Computed values

disilver tungstate (Ag₂WO₄) (Pnnm) (gap: HSE06, wavelength: 589, thickness: 500) was studied in r²SCAN with independent particles and HSE06's gap, at 589 nm, where its refractive index n at 589 nm (below the direct band gap) equals 2.26 and its birefringence at 589 nm (if below the direct band gap) equals 0.104.
Within r²SCAN with independent particles and HSE06's gap, at 589 nm, Pb₂Pa₂O₇ (Cmmm) (gap: HSE06, wavelength: 589, thickness: 500) is found to have a refractive index n at 589 nm (below the direct band gap) of 2.35 and a birefringence at 589 nm (if below the direct band gap) of 0.153.
PtVO₄ (I4₁md) (gap: HSE06, wavelength: 589, thickness: 500) was studied in r²SCAN+U with independent particles and HSE06's gap, at 589 nm, where its refractive index n at 589 nm (below the direct band gap) equals 3.404 and its birefringence at 589 nm (if below the direct band gap) equals 0.183.
Within r²SCAN with independent particles and HSE06's gap, at 589 nm, Na2Ti6O13 (C2/m) (gap: HSE06, wavelength: 589, thickness: 500) is found to have a refractive index n at 589 nm (below the direct band gap) of 2.17 and a birefringence at 589 nm (if below the direct band gap) of 0.119.
Cu₂BeGeS₄ (I4̄) (gap: HSE06, wavelength: 589, thickness: 500) was studied in r²SCAN with independent particles and HSE06's gap, at 589 nm, where its refractive index n at 589 nm (below the direct band gap) equals 2.835 and its birefringence at 589 nm (if below the direct band gap) equals 0.011.
Within an independent-particle absorption spectrum (r²SCAN, shifted to HSE06's gap), Ca₃Ga₂Si₃O₁₂ (Ia3̄d) is found to have a refractive index n at 589 nm (below the direct band gap) of 1.76, a computed offset of the absorption edge above Eg of 0.60 eV, a birefringence value (Δn) at λ = 589 nm of 0.000 and a 589 nm refractive index of 1.763. When it is measured, the refractive index is 1.771 (at 589 nm).
tetragonal BaO2 (I4/mmm) (gap: own, wavelength: 589, thickness: 500) was studied in r²SCAN with independent particles and r²SCANh's gap, at 589 nm, where its refractive index n at 589 nm (below the direct band gap) equals 1.855 and its birefringence at 589 nm (if below the direct band gap) equals 0.132.
Within r²SCAN with independent particles and HSE06's gap, at 589 nm, Ba3CaNb2O9 (P-3m1) (gap: HSE06, wavelength: 589, thickness: 500) is found to have a refractive index n at 589 nm (below the direct band gap) of 2.12 and a birefringence at 589 nm (if below the direct band gap) of 0.030.